Calculated properties

Formula & Space group & Functional & Average distance between Y and its 9 nearest neighbours [Å] & Average distance between Sc and its 9 nearest neighbours [Å] \\
\hline
Sc$_{3}$YSi$_{6}$N$_{8}$O$_{6}$ & Cm, #8 & PBEsol & 2.528 & 2.458 \\